| formula | space group | system | functional | remark | result |
|---|---|---|---|---|---|
| amorphous indium gallium zinc oxide with an atomic ratio of In:Ga:Zn = 4:2:3 | - | In atom (bonded to 5 O; 3.76 Å from the defect) at an O vacancy holding one H (charge +1; as H on metal; the missing O was bonded to 1 In, 1 Ga and 2 Zn; nearest metals Zn at 1.9 Å, Zn at 2.0 Å, Ga at 2.9 Å, Ga at 3.0 Å and In at 3.7 Å) | r²SCAN | not checked against measurements; a learned potential made the glass; includes a lasting rearrangement of the glass; without the cell's charged background, about 0.2 eV higher per unit of positive charge; with the core hole its sign may differ | initial-state In 1s core-level binding energy shift relative to the In average in the defect-free film 0.25 eV; initial-state ΔBE(In 1s) vs. the same atom without the defect 0.13 eV |
| β-N₄Si₃ | - | carbon at the nitrogen position adjacent to a nitrogen vacancy defect, charge +1, spin 1/2, on the N site with 3 Si at a mean 1.74 Å and the N site with 3 Si at a mean 1.74 Å, about C1 symmetry, nucleus: Si with 3 N at 1.73 to 1.75 Å and 1 C at 1.85 Å, 1.85 Å from the atom with the most spin | DD-PBE0 on HSE06 geometries | this charge is never the stable one; the isotropic part lacks core polarization | ²⁹Si isotropic hyperfine coupling constant 35.6 MHz; anisotropic ²⁹Si hyperfine constant b (A∥ = a + 2b) -0.97 MHz |
| loss of one H atom from adsorbed CH₃OH to the surface, forming CH₃O* and H*, on Al-terminated CuAl₂(001) (θ phase) | - | - | r2SCAN+rVV10//rev-vdW-DF2 | not checked against measurements | Δ_rE for separately adsorbed species -1.02 eV |
| NF3 adsorbed on fluorinated rutile TiO2(110), with 5.2 terminal F and 5.2 bridging F per nm² | - | coverage 0.87 per nm², intact | r2SCAN+rVV10 | not checked against measurements; depends on the slab's thickness; the surface is metastable, as it has a lower form | adsorption energy, defined as E(adsorbate/surface) − E(surface) − E(free adsorbate) -0.22 eV |
| aqueous [AsO2(HO2)2(OH)]²⁻ | - | trigonal bipyramidal, singlet, ligand bound by 2 O, protonated at O ×2; ligand, in any protonation state: peroxide | ωB97M-V/SMD//B3LYP-D4 with 12 explicit outer waters | a structure keeps a stray imaginary mode | total IAO charge on the outer water molecules -0.51 e |
| interstitial O near the interface of amorphous HfO2 on amorphous In3GaZn2O8 | - | 1.0 Å into the amorphous HfO2 from interface 1, bonded to 1 In + 2 O at charge +2, bonded to 1 Hf + 1 In + 1 Zn at charge -2 | HSE | one site in one model | total spin magnetization in charge state +2 0.00 μ_B; closest-neighbor bond length of the O atom, to another O, charge state +2 1.394 Å; IAO charge on the oxygen atom (q = +2) -0.01 e |
| clean Ge(001)-(2×1) | - | reaction NH3(g) → NH2* + H* (dissociative adsorption) at the two atoms of one dimer (bare Ge and bare Ge), 2.56 nm² cell | r2SCAN+rVV10 | this method missed its lab check on barriers | E_a from the adsorbed state 1.32 eV; transition-state energy relative to the separated reactants 0.12 eV; reverse activation barrier E_a(rev) 1.13 eV |
| interstitial B at the Σ5 (310)[001] symmetric tilt grain boundary in fluorite CoSi2 | - | one solute atom per 0.89 nm² | r²SCAN | not checked against measurements; the host has moments that may be an artifact; the fracture surfaces are metastable | solute-induced change in the work of separation per solute atom in the Rice-Wang model, solute staying where cleavage leaves it (negative = embrittling) 0.10 eV; ΔW_sep (solute at its as-cleaved surface site) 0.02 J/m²; free-surface segregation energy from an interstitial site in bulk CoSi₂ (negative if bound), solute left where the cleavage finds it -2.59 eV |
| Si–Ge bond cleavage in Si(SiH₃)₂(OH)-GeH₃ (a cluster model of SiGe) by HF₂⁻ in aqueous solution | - | 3 further explicit waters, etchant at 1 mol/L, associative path | ωB97M-V/SMD//B3LYP-D4 | this method missed its lab check; no saddle was found, so a constrained structure stands in for it | electronic energy of the second saddle point (Si-Ge breaking) relative to the separated-reactant asymptote 6.7 kJ mol⁻¹ |
| β-Ga₂O₃ | C2/m, #12 | gold at the gallium position, in its lowest form at each charge | HSE | not checked against measurements | relaxation volume of the defect with charge 0 8.5 Å3; slope of the defect formation energy versus biaxial strain in the (001) plane (tensile positive) for charge state 0 -147 meV/%; ∂E_form/∂ε for [100] uniaxial loading with free lateral relaxation, tensile strain positive, charge 0 16 meV/% |
| the gas-phase ion-pair formation e⁻ + Mg(SiH3)2 → Mg(SiH3)⁺ + SiH3⁻ + e⁻ | - | - | CCSD(T)//ωB97X-D3(BJ) | not checked against measurements | E_th (thermochemical, 0 K) 7.62 eV |
| monoclinic O₂Zr | - | indium at the zirconium position, net spin 2 μB at charge +1 and 1 μB at charge 0 | HSE | the same atoms are lower as another defect; the host itself traps this carrier about as well | trap level E_t − E_v (+1/0) 0.45 eV; trap depth E_c − E_t (+1/0) 4.84 eV |
| C | Fd3̄m, #227 | aluminum on a lattice site adjacent to boron on a lattice site, in its lowest form at each charge | DD-r2SCAN | - | trap level E_t − E_v (0/−1) 2.28 eV; pressure coefficient of ε(0/-1) − E_V 5 meV/GPa; pressure derivative of the (0/-1) level depth below the conduction-band minimum 1 meV/GPa |
| gaseous Ge(NMe2)(OiPr)3 | - | - | PBE0-D3(BJ) | - | dipole moment of the molecule, μ 0.63 D; highest occupied molecular orbital (HOMO) energy -6.43 eV; calculated ε_LUMO − ε_HOMO 6.20 eV; zero-point correction 992.9 kJ mol⁻¹; S°(298 K) 656 J/(mol K); ω of the strongest IR band (harmonic) 1009 cm⁻¹ |
| cubic AsGa | - | interstitial nitrogen (Nᵢ) diffusion, path: the lowest for long-range travel, charge 0 | HSE | - | E_m 1.26 eV |
| H-transfer step from adsorbed SiH₂Cl to the Ru(0001) surface, SiH₂Cl* → SiHCl* + H* | - | - | optB88-vdW//rev-vdW-DF2 | the same calculation in rev-vdW-DF2 missed its lab check | intrinsic activation energy of the surface step, from the adsorbed reactant 0.15 eV |
| Co single atom on defective free-standing 1H-WS₂ monolayer with a four-atom vacancy (1 W + 3 neighbouring S) cut from the upper side | - | where it lands from below | r2SCAN+rVV10 | this method missed its lab check | z coordinate relative to the sheet's mid-plane -0.48 Å |
| a-SiO₂ with an OH site density of 4.1 sites/nm² | - | reaction Mo(cht)(CO)3 → Mo(cht)(CO)2* + CO (Mo(cht)(CO)3 = tricarbonyl(cycloheptatriene)molybdenum) at a full inhibitor layer of trimethoxy(propyl)silane (bound by Si(nPr)(OMe)3 + H* → SiC5H13O2* + CH4O; 2.8 per nm²), less one molecule per cell,, 1.45 nm² cell, gas at 10 Pa | transition-state theory on HSE06-D3(BJ)//r2SCAN+rVV10 | not checked against measurements; from a constrained structure, not a true saddle; one patch of a glass that a learned potential made; the slab has a lower form; with estimated vibrations | base-10 logarithm of the per-site net rate in s⁻¹ at 150 °C, assuming no competing reactions -8.8; base-10 logarithm of the per-site net rate in s⁻¹ at 250 °C, assuming no competing reactions -7.4; base-10 logarithm of the per-site net rate in s⁻¹ at 350 °C, assuming no competing reactions -6.4 |
| 3R-Ta2CS2 | R-3m | r2SCAN structure | HSE06 + Boltzmann transport with a constant relaxation time | the same calculation in r2SCAN missed its lab check on Hall coefficients for a constant mean free path; without dispersion, so weakly bound layers or chains may lie too far apart; so anisotropic that a polycrystal's value can lie far from the mean; numerically unsure, as it hardly conducts in one direction | ordinary R_H (B ∥ a, B → 0, 295 K) 5.09 ×10⁻¹⁰ m³/C; 295 K low-field ordinary Hall coefficient (B along c, electrons negative, holes positive) -1.15 ×10⁻¹⁰ m³/C; ordinary ⟨R_H⟩ (295 K, B → 0, orientation average) 3.01 ×10⁻¹⁰ m³/C |
| Cu₂O(100) with 5.6×10¹⁴ cm⁻² bridging OH (copper native oxide model) | - | tetrakis(dimethylamido)hafnium adsorbed on a full inhibitor layer of bis(dimethylamino)dimethylsilane (bound by SiMe2(NMe2)2 + H* → SiC4H12N* + C2H7N; 1.4 per nm²), 1.43 nm² cell | transition-state theory on optB88-vdW//r2SCAN+rVV10 | not checked against measurements; with estimated vibrations | Arrhenius activation energy of molecular desorption at 250 °C 1.02 eV; log10 k_des (k_des in s⁻¹) for desorption of the intact molecule at 150 °C 7.0; log10 k_des (k_des in s⁻¹) for desorption of the intact molecule at 250 °C 9.3; log10 k_des (k_des in s⁻¹) for desorption of the intact molecule at 350 °C 10.9 |
| H/O/TiN(111) with a full O layer on the next-layer N sites and an H:O ratio of 1:3, H sitting on O | - | reaction O-H* + HfCl4 → O-HfCl3* + HCl at a full inhibitor layer of trimethoxy(propyl)silane (bound by Si(nPr)(OMe)3 + H* → SiC5H13O2* + CH4O; 1.8 per nm²), less one molecule per cell,, 1.62 nm² cell, gas at 10 Pa | transition-state theory on r2SCAN+rVV10 | not checked against measurements; with estimated vibrations | base-10 logarithm of the per-site net rate in s⁻¹ at 150 °C, assuming no competing reactions 4.1; base-10 logarithm of the per-site net rate in s⁻¹ at 250 °C, assuming no competing reactions 4.1; base-10 logarithm of the per-site net rate in s⁻¹ at 350 °C, assuming no competing reactions 4.1 |
| low-density amorphous structure of InGaZnO₄ at 5.24 grams per cubic centimetre | - | In atom (bonded to 6 O; 3.97 Å from the defect) at an O vacancy holding two H (charge 0; as two H on metals; the missing O was bonded to 2 In and 1 Ga; nearest metals Ga at 1.8 Å, In at 2.3 Å, In at 2.4 Å, Ga at 3.2 Å and Ga at 3.4 Å) | r²SCAN | not checked against measurements; a learned potential made the glass; with the core hole its sign may differ | initial-state In 1s core-level binding energy shift relative to the In average in the defect-free film 0.05 eV; initial-state ΔBE(In 1s) vs. the same atom without the defect 0.05 eV |
| Cu | Fm3̄m, #225 | cleavage along a (111) plane doped with Rh at Cu sites, 4.52 Rh per nm² or 1 per 4 primitive cells of the plane, neutral cell, cut between atomic planes 2.06 Å apart | r²SCAN | - | rigid separation energy in the large-separation limit 3.271 J/m² |
| (N, F) co-doped anatase TiO₂ (1 N_O + 1 F_O in 16 f.u.) | - | lowest arrangement found, stress-free, space group Pmm2, the ideal anatase cell's axes a ≤ b, single domain at 0 K and fixed strain | LDA | the same calculation in r2SCAN+rVV10 missed its lab check | b-axis large-signal dielectric constant κ for a ±1 MV/cm field swing 52.1; P_ind along b at 1 MV/cm 4.52 μC cm⁻²; energy storage density at 1 MV/cm along b 2.25 J/cm³ |
| amorphous indium gallium zinc oxide with an atomic ratio of In:Ga:Zn = 1:1:2 | - | Zn atom (neighbours O at 1.94, 1.97, 2.00, 2.23 and 2.45 Å; nearest metal Zn at 2.82 Å; 5.32 Å from the defect) at an O vacancy holding one H (charge 0; as H on metal; the missing O was bonded to 1 In, 1 Ga and 2 Zn; nearest metals Ga at 1.8 Å, Zn at 2.3 Å, In at 2.5 Å, Zn at 2.5 Å and Ga at 3.4 Å) | HSE06 on r2SCAN geometries | a learned potential made the glass; this form is never the stable one in HSE06 | integrated s spin density within the atom's PAW sphere 0.002 electrons; p-orbital spin population in the atom's PAW sphere 0.003 electrons; net spin of d character in the atom's projector augmented-wave sphere 0.002 electrons |
| dissociation of GeClI into GeCl and I in the gas phase | - | - | B2GP-PLYP-D3(BJ)//ωB97X-D3(BJ) | not checked against measurements | energy required to break the bond at T = 0 K 2.80 eV |
| cyclo[CH(O)CHCHCHCH](ads) + O(ads) → cyclo[CCH(O)CHCHCH](ads) + OH(ads) on Rh(211) | - | - | harmonic transition-state theory on rev-vdW-DF2 | this method missed its lab check on barriers | 200 °C forward rate constant per site at unit coverages, log10(k/s⁻¹) -0.4; 300 °C forward rate constant per site at unit coverages, log10(k/s⁻¹) 1.9; 400 °C forward rate constant per site at unit coverages, log10(k/s⁻¹) 3.5; log10 of the site-normalized backward rate constant in s⁻¹ at unit coverages, 300 °C 1.0 |
| isolated N⁰–Pb⁰ atom pair | - | lowest electronic state found, classical scattering by the repulsive part of the potential, by centre-of-mass energy | scalar-relativistic PBE0 | not checked against measurements | transport cross-section σ_tr at E = 100 eV 3.19 Å²; transport cross-section σ_tr at E = 300 eV 1.90 Å²; transport cross-section σ_tr at E = 1000 eV 0.960 Å²; transport cross-section σ_tr at E = 3000 eV 0.453 Å² |
| H/Si(110) at a coverage of one H on every top-layer Si atom | - | etch step (*Si)(*SiH)2Si(OH) + H2O(g) + H2O(g) → (*SiH)2Si(OH)2 + *SiH + H2O(g) (H2O breaking the Si-Si back bond, with a second H2O as the proton's relay), 1.25 nm² cell | transition-state theory on HSE06-D3(BJ)//r2SCAN+rVV10 with a ωB97M-V cluster correction | r2SCAN+rVV10 missed its lab check on barriers; a higher saddle may lie on the way | log10 of the rate constant in s⁻¹ for reaction from the adsorbed state at 25 °C -17.0; log10 of the rate constant in s⁻¹ for reaction from the adsorbed state at 250 °C -5.1; log10 of the rate constant in s⁻¹ for reaction from the adsorbed state at 600 °C 1.1 |
| HfO₂ in the polar orthorhombic Pca2_1 structure with Al replacing 6.25% and Y replacing 6.25% of the cations, charge-balanced by vacancies on 3.12% of the O sites | - | stress-free, one quasi-random Hf28Al2Y2O62 cell, lowest unconstrained path found for polarization reversal in 32 formula units | GGA-PBEsol | not checked against measurements; the polar phase is strongly distorted | transition-state energy for polarization switching, relative to the initial polar state 26.1 meV per formula unit |
| substitutional Ge_(1−x)Te_x (Fd-3m, x = 3.12%, [Te] = 1.4×10²¹ cm⁻³) | - | periodic array of neutral dopants, at the undoped r2SCAN lattice, no spin-orbit coupling, conduction band edge taken at L | HSE06 on r2SCAN geometries | not checked against measurements | energy of the Γ valley above the CBM (undoped) -0.047 eV; energy of the Δ valley (0.81 of the way from Γ to X) above the conduction band minimum in the undoped host 0.323 eV; change with doping in the height above the conduction band edge of the valley lying 0.81 of the way from Γ to X -0.147 eV |
| the gas-phase dissociative electron attachment e⁻ + RuCpEt → RuEt⁻ + Cp | - | - | B2GP-PLYP-D3(BJ)//ωB97X-D3(BJ) | not checked against measurements | E_th (thermochemical, 0 K) 3.98 eV |